Calculated properties

K2MgTe2 [Ibam]; r2SCAN+rVV10; crystallographic density Dx 3.22 g cm⁻³; decomposition energy (negative if stable) -24 meV atom⁻¹; cohesion energy 2.97 eV per atom
ScGa3N4 [Pmn21]; r2SCAN; crystallographic density Dx 5.33 g cm⁻³; decomposition energy (negative if stable) 112 meV atom⁻¹; cohesion energy 4.89 eV per atom
CsY2Ga6 [P6/mmm]; PBE; crystallographic density Dx 5.33 g cm⁻³; decomposition energy (negative if stable) 50 meV atom⁻¹; cohesion energy 3.21 eV per atom; DOS at the Fermi level 0.55 per eV per atom
NaLi2Au2 [P4/mbm]; LDA; crystallographic density Dx 8.92 g cm⁻³; DOS at the Fermi level 0.26 per eV per atom
Sc3TiGeAs3 [Pm-3m]; r2SCAN+rVV10; crystallographic density Dx 5.11 g cm⁻³; decomposition energy (negative if stable) 180 meV atom⁻¹; cohesion energy 5.05 eV per atom; DOS at the Fermi level 0.36 per eV per atom
Lu2MgS4 [Fd-3m]; r2SCAN; crystallographic density Dx 5.09 g cm⁻³; decomposition energy (negative if stable) -13 meV atom⁻¹; cohesion energy 5.32 eV per atom
Ca3Sb2 [Pnma]; r2SCAN; crystallographic density Dx 3.71 g cm⁻³; decomposition energy (negative if stable) 24 meV atom⁻¹; cohesion energy 3.46 eV per atom
Mo3Ir [Pm-3n]; r2SCAN; crystallographic density Dx 13.01 g cm⁻³; decomposition energy (negative if stable) 75 meV atom⁻¹; cohesion energy 6.10 eV per atom; DOS at the Fermi level 1.10 per eV per atom
SrLaSb [I4/mmm]; r2SCAN; crystallographic density Dx 5.47 g cm⁻³; decomposition energy (negative if stable) 11 meV atom⁻¹; cohesion energy 3.82 eV per atom; DOS at the Fermi level 0.68 per eV per atom
CdZnGeO4 [I212121]; r2SCAN; crystallographic density Dx 5.70 g cm⁻³; cohesion energy 4.16 eV per atom
Cu6ZnGa [Fm-3m]; r2SCAN; crystallographic density Dx 8.93 g cm⁻³; decomposition energy (negative if stable) 2 meV atom⁻¹; cohesion energy 3.54 eV per atom; DOS at the Fermi level 0.32 per eV per atom
Be2GaAsTe2 [Imm2]; r2SCAN+rVV10; crystallographic density Dx 5.16 g cm⁻³; cohesion energy 3.58 eV per atom
ZrNi2Al5 [I4/mmm]; r2SCAN; crystallographic density Dx 4.93 g cm⁻³; decomposition energy (negative if stable) 3 meV atom⁻¹; cohesion energy 4.74 eV per atom; DOS at the Fermi level 0.29 per eV per atom
Zr2Ir6Pt7Al5 [P4/mmm]; r2SCAN; crystallographic density Dx 15.95 g cm⁻³; decomposition energy (negative if stable) 36 meV atom⁻¹; cohesion energy 6.54 eV per atom; DOS at the Fermi level 0.38 per eV per atom
ScPS [Cmce]; r2SCAN; crystallographic density Dx 3.56 g cm⁻³; cohesion energy 5.02 eV per atom; DOS at the Fermi level 0.00 per eV per atom
LaRh6GaGe3 [Amm2]; r2SCAN; crystallographic density Dx 9.99 g cm⁻³; cohesion energy 5.40 eV per atom; DOS at the Fermi level 0.408 per eV per atom
TiWB4 [P6/mmm]; r2SCAN; crystallographic density Dx 8.88 g cm⁻³; decomposition energy (negative if stable) 123 meV atom⁻¹; cohesion energy 6.84 eV per atom; DOS at the Fermi level 0.33 per eV per atom
CsAu3 [P-62m]; PBE; crystallographic density Dx 9.11 g cm⁻³; cohesion energy 2.72 eV per atom; DOS at the Fermi level 0.30 per eV per atom
Tl2ZrF6 [P-3m1]; r2SCAN; crystallographic density Dx 6.54 g cm⁻³; decomposition energy (negative if stable) 18 meV atom⁻¹; cohesion energy 4.81 eV per atom
Ba2Rh5B4 [Fddd]; r2SCAN; crystallographic density Dx 8.37 g cm⁻³; decomposition energy (negative if stable) 17 meV atom⁻¹; cohesion energy 5.60 eV per atom; DOS at the Fermi level 0.43 per eV per atom
Ba2La6Te7 [Fm-3m]; r2SCAN+rVV10; crystallographic density Dx 5.89 g cm⁻³; decomposition energy (negative if stable) 122 meV atom⁻¹; cohesion energy 4.83 eV per atom; DOS at the Fermi level 0.30 per eV per atom
MgNi2Sn [Fm-3m]; r2SCAN; crystallographic density Dx 7.58 g cm⁻³; decomposition energy (negative if stable) 14 meV atom⁻¹; cohesion energy 3.80 eV per atom; DOS at the Fermi level 0.48 per eV per atom
CaGe [Pnma]; r2SCAN; crystallographic density Dx 3.80 g cm⁻³; decomposition energy (negative if stable) 16 meV atom⁻¹; cohesion energy 3.72 eV per atom; DOS at the Fermi level 0.31 per eV per atom
NaYF4 [P4/nbm]; r2SCAN; crystallographic density Dx 3.96 g cm⁻³; cohesion energy 5.43 eV per atom; vs experiment: NaYF4 (β, fluorite structure, Fm-3m): density = 3.87 g/cm³ (298 K)